Calculated properties

| Crystal | Space group | Theory | Result |
|---|---|---|---|
| orthorhombic NaLa<sub>2</sub>CuS<sub>4</sub> | Cmcm | r2SCAN+rVV10 | average Bader volume per Na atom 11.2 Å^3; average Bader volume per La atom 20.6 Å^3; average Bader volume per Cu atom 14.4 Å^3; average Bader volume per S atom 32.3 Å^3 |
| PdPt2Sn6 | P-3m1 | r2SCAN meta-GGA | Bader partial charge averaged over Pd sites -0.82 e; Bader partial charge averaged over Pt sites -1.28 e; Bader partial charge averaged over Sn sites 0.56 e |